DFT results

* TaPtCuZn (F-43m), (110) surface, 17.4 Å film: HSE06 hybrid DFT calculated energy band gap 0.00 eV
* NbIrCu4 (F-43m), Zn substituting for Cu, 1 in 16: r2SCAN+rVV10 D(E) averaged from about 0.4 eV below to about 0.4 eV above E_F 0.365 states/eV per atom
* trigonal Cd4Zn4S5Te3 (P3m1, no. 156), Va(Te)^× (next to 1 Cd and 3 Zn), relative to the pure elements, supercell of 48 atoms: HSE06 hybrid DFT formation energy 3.14 eV
* tetragonal NiGa4Al intermetallic (I4/mcm, no. 140), Zn(Ga), on 1 of 16 sublattice sites: r2SCAN+SOC (remark: doubtful) D(E) averaged from about 0.4 eV below to about 0.4 eV above E_F 0.261 states/eV per atom
* HfZrAsP (P-6m2), Cl substituting for P, 1 in 8: r2SCAN+SOC D(E) averaged from about 0.4 eV below to about 0.4 eV above E_F 0.311 states/eV per atom
* tetragonal CdHg4Se5 (cadmium mercury selenide) (I-4, no. 82): r2SCAN+D3(BJ) (remark: doubtful: it includes the strain energy of another functional's geometry) enthalpy of formation -0.32 eV/atom
* tetragonal Pt2AgZn2 intermetallic (P4/mbm, no. 127), (101) surface, 10.5 Å thick: HSE06 hybrid DFT calculated energy band gap 0.00 eV
* rhombohedral SrCa8Bi6 intermetallic (R-3, no. 148), (0001) surface, 14.5 Å thick: HSE06 hybrid DFT EA 2.25 eV